Calculated properties

| crystal | symmetry | functional | result |
|---|---|---|---|
| CsNiNbO2F4 | C2 | HSE06 hybrid DFT | calculated direct band gap 4.58 eV |
| AlPdRbF6 | Pnma, #62 | r2SCAN meta-GGA | volume per atom 14.4 Å³/atom |
| MgSiTeO6 | P-31c, #163 | r2SCAN + SOC | spin-orbit-induced spin splitting in the valence band 0.00 meV; valence-band spin-splitting strength αv 0.00 eV Å; conduction band spin-splitting energy 0.00 meV; SOC-induced spin-splitting parameter α (conduction band) 0.00 eV Å |
| CdMnIn4Se8 | P-4 | HSE06 hybrid DFT | calculated band gap 1.96 eV |